{"formula": "GeSi14C15", "sg": "Cm, #8", "xc": "r²SCAN+rVV10", "total magnetic moment per atom [μ_B/atom]": 0.0}
{"formula": "CaLaSi2Te6", "sg": "R3", "xc": "r²SCAN+rVV10", "remark": "the magnetic order is undecided", "total magnetic moment per atom [μ_B/atom]": 0.1}
{"formula": "Ba4Mn3Ti(P2O7)4", "sg": "P1, #1", "xc": "r²SCAN+U", "remark": "the magnetic order is undecided", "total magnetic moment per atom [μ_B/atom]": 0.2}
{"formula": "KTlLa4O4Te3", "sg": "I4mm", "xc": "PBEsol", "total magnetic moment per atom [μ_B/atom]": 0.0}
{"formula": "α-Li2IrO3", "sg": "C2/m, #12", "xc": "r2SCAN", "total magnetic moment per atom [μ_B/atom]": 0.0}
{"formula": "ThAg35", "sg": "P-6m2, #187", "xc": "r2SCAN", "total magnetic moment per atom [μ_B/atom]": 0.0}
{"formula": "Ba16Al7TiSnSb7S40", "sg": "Cm, #8", "xc": "HSEsol", "total magnetic moment per atom [μ_B/atom]": 0.0}
{"formula": "Sc2Hf3Co3Cu2Sn2Sb3", "sg": "R3m, #160", "xc": "r2SCAN", "total magnetic moment per atom [μ_B/atom]": 0.0}
{"formula": "Y2Cr2C3", "sg": "C2/m, #12", "xc": "r2SCAN", "total magnetic moment per atom [μ_B/atom]": 0.0}
{"formula": "Pb4HfTi3O12", "sg": "R3m, #160", "xc": "HSE06", "total magnetic moment per atom [μ_B/atom]": 0.0}
{"formula": "Sr8MgFe4WO20", "sg": "P4/n, #85", "xc": "r²SCAN+U", "remark": "the magnetic order is undecided", "total magnetic moment per atom [μ_B/atom]": 0.5}
{"formula": "LaNb4S8", "sg": "P63/mmc, #194", "xc": "r2SCAN", "remark": "the magnetic order is undecided", "total magnetic moment per atom [μ_B/atom]": 0.0}
{"formula": "NiGeSi2P4", "sg": "I-42m", "xc": "r2SCAN", "total magnetic moment per atom [μ_B/atom]": 0.0}
{"formula": "CuZnAlTe3", "sg": "Cm, #8", "xc": "r²SCAN+rVV10", "total magnetic moment per atom [μ_B/atom]": 0.0}
{"formula": "Nb6I13F", "sg": "C2221, #20", "xc": "r²SCAN+rVV10", "total magnetic moment per atom [μ_B/atom]": 0.0}
{"formula": "GaAlGe2TeSe", "sg": "R3m", "xc": "r²SCAN+rVV10", "total magnetic moment per atom [μ_B/atom]": 0.0}
{"formula": "KAg2SbS4", "sg": "I222, #23", "xc": "r²SCAN+rVV10", "total magnetic moment per atom [μ_B/atom]": 0.0}
{"formula": "Mg4(SO4)3(SeO4)", "sg": "P-4m2", "xc": "r2SCAN", "total magnetic moment per atom [μ_B/atom]": 0.0}
{"formula": "ScZrTe2", "sg": "P-3m1", "xc": "r2SCAN", "remark": "the magnetic order is undecided", "total magnetic moment per atom [μ_B/atom]": 0.0}
{"formula": "TiSnO4", "sg": "Pbcn", "xc": "r2SCAN", "total magnetic moment per atom [μ_B/atom]": 0.0}
{"formula": "Mn7Pt2I14", "sg": "P-3, #147", "xc": "r²SCAN+U+rVV10", "remark": "the magnetic order is undecided", "total magnetic moment per atom [μ_B/atom]": 0.2}
{"formula": "Sr4Sc7HfZr4AsS23", "sg": "P1, #1", "xc": "r²SCAN+rVV10", "total magnetic moment per atom [μ_B/atom]": 0.0}
{"formula": "Cr8Mn4Si23", "sg": "C2, #5", "xc": "r2SCAN", "total magnetic moment per atom [μ_B/atom]": 0.0}
{"formula": "Ti2Re2AlC3", "sg": "P63/mmc, #194", "xc": "r2SCAN", "remark": "the magnetic order is undecided", "total magnetic moment per atom [μ_B/atom]": 0.0}
{"formula": "Ba2NiGe2", "sg": "P21/m, #11", "xc": "r2SCAN", "total magnetic moment per atom [μ_B/atom]": 0.0}
{"formula": "Cs2TeSe4", "sg": "C2/m, #12", "xc": "r²SCAN+rVV10", "total magnetic moment per atom [μ_B/atom]": 0.0}
{"formula": "Ta3V10S25", "sg": "P-3m1, #164", "xc": "r2SCAN", "total magnetic moment per atom [μ_B/atom]": 0.3}
{"formula": "Ba7Cd2Te8", "sg": "R-3m, #166", "xc": "r²SCAN+rVV10", "total magnetic moment per atom [μ_B/atom]": 0.0}
{"formula": "GaAl2Se3", "sg": "P63/mcm, #193", "xc": "r²SCAN+D4", "total magnetic moment per atom [μ_B/atom]": 0.0}
{"formula": "Cs2GeCl4", "sg": "Pnma, #62", "xc": "r²SCAN+rVV10", "total magnetic moment per atom [μ_B/atom]": 0.0}
{"formula": "CuSbP2", "sg": "I-42d, #122", "xc": "r²SCAN+rVV10", "total magnetic moment per atom [μ_B/atom]": 0.0}
{"formula": "ZnGeTeO6", "sg": "P312, #149", "xc": "HSE06", "total magnetic moment per atom [μ_B/atom]": 0.0}